Formula & Symmetry & Functional & G [GPa] & Young's modulus of elasticity [GPa] \\
\hline
Na2Zn2Si2O7 & C2221 & DFT (r2SCAN) & 41 & 104 \\
Ba$_2$AgO$_3$ & No. 71 & DFT (r2SCAN) & 37 & 98 \\